DFT results

bixbyite indium sesquioxide (Ia-3), Cu atom occupying an In lattice site (Cu(In)), charge 0, spin 1, on the In site with 6 O at a mean 2.18 Å, about S6 symmetry, nucleus: In with 6 O at 2.13 to 2.22 Å, 3.3 Å from the atom with the most spin, mean of 6 alike / HSE06 (remark: the isotropic part lacks core polarization) / isotropic hyperfine coupling constant a_iso for ¹¹⁵In -31.9 MHz / ¹¹⁵In dipolar hyperfine coupling T (A∥ = A_iso + 2T) 0.18 MHz
InGaZnO4 (P2/m), N on O's site next to a vacancy of O, Ga and Zn ordered in rows, charge 0, spin 1/2, on the O site with 2 Ga and 2 Zn at a mean 1.99 Å and the O site with 2 Ga and 2 Zn at a mean 2.03 Å, about C1 symmetry, nucleus: In with 6 O at 2.15 to 2.23 Å, 3.64 Å from the atom with the most spin / r2SCAN on HSE06 geometries (remark: this charge is never the stable one; the isotropic part lacks core polarization) / isotropic hyperfine coupling constant a_iso for ¹¹⁵In 93.4 MHz / ¹¹⁵In dipolar hyperfine coupling T (A∥ = A_iso + 2T) 2.01 MHz